Simulation summary

[r2SCAN] Zn_Si at the (131) twin boundary in C54 TiSi2, on the Si site 1.5 Å from the boundary plane, 1 solute atom per 0.73 nm², a < b < c setting (remark: not checked against measurements): E_seg relative to a substitutional site in bulk TiSi2 (negative if bound) = -0.57 eV